Simulation summary

Q: What does PET-OMAD-S (machine-learned potential) give for orthorhombic Ti4SiN2 (No. 63)?
A: The heat of formation is -1.5 eV per atom.

Q: What does HSE give for triclinic Co2Ni2PdPt5Cu6 (No. 1) (remark: doubtful: it includes the strain energy of another functional's geometry)?
A: The heat of formation is -0.1 eV per atom.

Task: estimate the HSE result for tetragonal CeNi9Si2 (No. 141).
Answer: heat of formation -0.4 eV per atom

Q: What does r²SCAN give for hexagonal TaNbInC (No. 187)?
A: The heat of formation is -0.5 eV per atom.

Q: What does r2SCAN+SOC give for tetragonal LaYBC2 (No. 107)?
A: The heat of formation is -0.5 eV per atom.

Q: What does PET-OMAD-S (machine-learned potential) give for orthorhombic YRu2CP (No. 63)?
A: The heat of formation is -0.7 eV per atom.

Q: What does GGA-PBEsol give for rhombohedral FePt2Au (No. 166)?
A: The heat of formation is -0.1 eV per atom.

Q: What does vdW-DF-cx give for BaO2 (Pnma) (remark: doubtful: it includes the strain energy of another functional's geometry)?
A: The heat of formation is -2.1 eV per atom.
In the lab, BaO2 (I4/mmm) shows a formation enthalpy of -635.93 kJ/mol (298 K).

Task: estimate the GGA-PBEsol result for orthorhombic Ba3SrZn8Al2Sn6 (No. 42).
Answer: heat of formation -0.4 eV per atom

Task: estimate the GGA-PBEsol result for La3SbO3 (C2/m).
Answer: heat of formation -2.9 eV per atom

Q: What does DFT-LDA give for a 2D slab of 1T-titanium disulphide (thickness 1 layer) (remark: doubtful: it includes the strain energy of another functional's geometry)?
A: The heat of formation is -1.4 eV per atom.

Task: estimate the TM result for orthorhombic La2Cu2O5 (No. 55) (remark: doubtful: it includes the strain energy of another functional's geometry).
Answer: heat of formation -2.3 eV per atom